Computed values

Crystal	System	Theory	Remark	IR intensity per cell with the field normal to the surface [km/mol]
Si(110) with adsorbed H covering the rest of the surface	band of the twist of SiH2 bonded to Cl and Ge (one mode per cell) at the reacting site after the step SiH2Cl2(g) → SiH2Cl* + Cl* (at two bonded surface atoms (bare Ge and bare Ge)), 1.3 nm² cell	PBEsol	not checked against measurements; the product may have lower forms	0.3
OH-terminated amorphous SiO2 (4.1 OH nm⁻²)	band of the antisymmetric Si-O stretch of OH bonded to Si (mixed with the bend of OH bonded to Si; motion of the slab's own bonds; one mode per cell) at the reacting site after the step O-H* + SiMe3Cl → O-SiMe3* + HCl, 1.5 nm² cell	PBEsol	not checked against measurements; one small patch, and a learned potential made the glass; the product may have lower forms	6.6